Computed values

Hf5GaSb2 (No. 140) was studied in GGA-PBE, where its cell volume per atom equals 21 A^3/atom.

ordered Cs0.875Rb0.125PF6 (No. 148) was studied in r2SCAN0, where its cell volume per atom equals 16 A^3/atom.